{"compound": "methyl-terminated OSG (SiCOH) with Me/Si ≈ 0.33 (Si30C10O55H30 cell)", "system": "reaction Si-O + H2S → Si-SH + H-O of one molecule with one Si-O bond, at one 1.63 Å bond picked for a low transition state, with the attacked Si bonded to 4 O, and the leaving O to 2 Si at an angle of 126° to the bond, in the product", "method": "r2SCAN+rVV10", "remark": "the glass is a bond-switching model", "internuclear distance r between the attacked silicon and the leaving oxygen [Å]": 2.54, "internuclear distance r between the attacked silicon and the sulfur of the attacking molecule [Å]": 2.12, "distance between the S of the molecule and the transferred H [Å]": 2.44, "interatomic distance between the departing O and the migrating H [Å]": 0.97}
{"compound": "a-SiO2 with OH:Si = 1:6 (Si36O75H6 cell)", "system": "reaction Si-O + H2S → Si-SH + H-O of one molecule with one Si-O bond, at one 1.61 Å bond picked for a low product, with the attacked Si bonded to 4 O, and the leaving O to 2 Si at an angle of 141° to the bond, with the molecule beside it, before it reacts", "method": "r2SCAN+rVV10", "remark": "the glass is a bond-switching model", "internuclear distance r between the attacked silicon and the leaving oxygen [Å]": 1.61, "internuclear distance r between the attacked silicon and the sulfur of the attacking molecule [Å]": 3.45, "distance between the S of the molecule and the transferred H [Å]": 1.34, "interatomic distance between the departing O and the migrating H [Å]": 4.35}